Computed values

SCAN gives Pt₄TiS₄Se₆ in P3m1, No. 156 a density of states within about 0.4 eV of the Fermi energy of 0.183 states/eV per atom.